Computed values

K2SrCdF6 (space group No. 14); DFT (r2SCAN); electron mass (at 11° from the normal to the bc plane) 0.58 m_e; electron mass (across that direction) 0.59 m_e
CaNi2Cu3 (space group No. 191); DFT (r2SCAN); interband ε2 (3 eV) 12; interband ε2 (5 eV) 4.4
KSbSe2 (space group P-1); hybrid DFT (HSE06); theoretical band gap 2.09 eV
CeNiSn3 (space group No. 65); DFT (r2SCAN); states at the Fermi level per eV per atom of its element (Ce 5d) 0.52; states at the Fermi level per eV per atom of its element (Ce 4f) 0.32; states at the Fermi level per eV per atom of its element (Ni 3d) 0.33; states at the Fermi level per eV per atom of its element (Sn 5s) 0.020; states at the Fermi level per eV per atom of its element (Sn 5p) 0.16
CsRbRe2O8 (space group No. 166); DFT (r2SCAN); mean Bader charge (Cs) 0.94 e; mean Bader charge (Rb) 0.91 e; mean Bader charge (Re) 2.89 e; mean Bader charge (O) -0.95 e
Ba4NiTc2O12 (space group R-3m); r2SCAN+U; energy above hull 0.0 meV/atom; density 6.42 g/cm³
CuMoTeO6 (space group No. 18); r2SCAN+U+rVV10; electrons per atom (filled shells, Te 5p) 1.8; band centre from the valence band top (filled shells, Te 5p) -4.41 eV; electrons per atom (filled shells, O 2p) 4.9; band centre from the valence band top (filled shells, O 2p) -3.01 eV
CsCeS2 (space group R-3m); r2SCAN+rVV10; gap slope with pressure -107 meV/GPa; theoretical gap slope with log volume 4.48 eV; theoretical least direct gap slope with log volume 4.43 eV; log moment slope with log volume 0.09; hydrostatic bulk modulus 41.9 GPa
Ba8Au3 (space group No. 148); DFT (r2SCAN); electrons per atom (filled shells, Ba 5p) 6.0; band centre from the Fermi level (filled shells, Ba 5p) -14.65 eV; electrons per atom (filled shells, Au 5d) 9.8; band centre from the Fermi level (filled shells, Au 5d) -4.74 eV
NaGdRe4O16·4H2O (space group No. 118), gadolinium-155 Mössbauer spectra; DFT (r2SCAN); isomer shift against a source in SmPd3 (Gd) 0.60 mm/s; quadrupole coupling (Gd) -4.26 mm/s; field gradient Vzz (Gd) -9.67 ×10²¹ V/m²; field gradient's asymmetry (Gd) 0.63
K3ScCr2S6 (space group No. 12); DFT (r2SCAN); volume 21.3 Å³/atom
Sc2V3Si4 (space group No. 92); DFT (r2SCAN); elastic constant (C11) 278 GPa; elastic constant (C12) 87.9 GPa; elastic constant (C13) 64.7 GPa; elastic constant (C33) 325 GPa; elastic constant (C44) 105 GPa; elastic constant (C66) 132 GPa
TmPdGa2 (space group Cmcm); DFT (r2SCAN); field gradient Vzz (Pd) 3.80 ×10²¹ V/m²; field gradient's asymmetry (Pd) 0.99; quadrupole coupling size (Pd) 60.6 MHz; highest NQR line (Pd) 16.1 MHz; field gradient Vzz (Ga) 3.85 ×10²¹ V/m²; field gradient's asymmetry (Ga) 0.25
CsBaNbS4 (space group No. 11); r2SCAN + spin-orbit coupling; valence spin splitting 0.00 meV; valence spin splitting coefficient α 0.00 eV Å; conduction spin splitting 0.00 meV; conduction spin splitting coefficient α 0.00 eV Å
Lu2GaSbO7 (space group No. 74); DFT (r2SCAN); volume 11.7 Å³/atom
Sc6Ni5Cu (space group No. 65); DFT (r2SCAN); mean Bader charge (Sc) 1.49 e; mean Bader charge (Ni) -1.52 e; mean Bader charge (Cu) -1.31 e
ordered K0.625Na0.375Cl (space group No. 166); r2SCAN+rVV10; electrons per atom (filled shells, K 3p) 6.0; band centre from the valence band top (filled shells, K 3p) -10.83 eV; electrons per atom (filled shells, Cl 3p) 5.8; band centre from the valence band top (filled shells, Cl 3p) -0.57 eV
Ca2Ir2Al3 (space group No. 12); DFT (r2SCAN); volume 19.9 Å³/atom
KTP-type KSnO(PO4); hybrid DFT (HSE06); theoretical band gap 5.19 eV
Na3Cd2SbS6 (space group No. 12); DFT (r2SCAN); nearest neighbours (Sb–S) 2.52 Å; nearest neighbours (Cd–S) 2.71 Å; nearest neighbours (Na–S) 2.83 Å
Bi(HSO4)3 (space group No. 173); DFT (r2SCAN); quadrupole coupling size (H) 0.212 MHz; highest NQR line (H) 0.167 MHz; field gradient Vzz (S) 4.44 ×10²¹ V/m²; field gradient's asymmetry (S) 0.50; quadrupole coupling size (S) 7.46 MHz; highest NQR line (S) 3.88 MHz
Hg4Br (space group C2/m); r2SCAN+rVV10; volume 26.9 Å³/atom
Sc2GaC (space group C2/c); DFT (r2SCAN); electrons per atom (filled shells, Sc 3d) 1.7; electrons per atom (filled shells, Ga 4s) 1.3; band centre from the Fermi level (filled shells, Ga 4s) -5.31 eV; electrons per atom (filled shells, Ga 4p) 2.3; band centre from the Fermi level (filled shells, Ga 4p) -1.54 eV; electrons per atom (filled shells, C 2p) 3.5
ScTeSe (space group No. 63); r2SCAN+rVV10; elastic constant (C44) 0.5 GPa; elastic constant (C55) 22.6 GPa; elastic constant (C66) 28.9 GPa
C14H13N3OS (space group No. 2); r2SCAN+rVV10; gap slope with pressure -82.2 meV/GPa; theoretical gap slope with log volume 0.94 eV; theoretical least direct gap slope with log volume 0.55 eV; hydrostatic bulk modulus 11.4 GPa
BaRuZnGa2 (space group No. 123); DFT (r2SCAN); reflectance (450 nm) 44 %; reflectance (550 nm) 41 %; reflectance (633 nm) 41 %; reflectance (650 nm) 41 %
Y3Mg3CuGa2 (space group P-62m); DFT (r2SCAN); electrons per atom (filled shells, Ga 4p) 3.0; band centre from the Fermi level (filled shells, Ga 4p) -1.50 eV
Ca3Pb(CO3)4 (space group No. 155); DFT (r2SCAN); electrons per atom (filled shells, O 2p) 4.9; band centre from the valence band top (filled shells, O 2p) -3.23 eV
Rb3Hg2Cl2F5 (space group No. 139); DFT (r2SCAN); mean Bader charge (Rb) 0.89 e; mean Bader charge (Hg) 1.21 e; mean Bader charge (Cl) -0.66 e; mean Bader charge (F) -0.76 e
ScRh6Ga5 (space group No. 65); DFT (r2SCAN); mean interband ε2 from 800 to 2500 nm 22
CdRhIO6 (space group No. 163); DFT (r2SCAN); electron density of states mass 0.55 m_e; effective density of conduction states at 300 K 1e+19 per cm³; distance to the next conduction band 1.15 eV; hole mass 4.5 m_e; hole density of states mass 16 m_e; effective density of valence states at 300 K 1.6e+21 per cm³
NiPd3Au4 (space group No. 139); DFT (r2SCAN); largest spin moment within a sphere 1.05 μB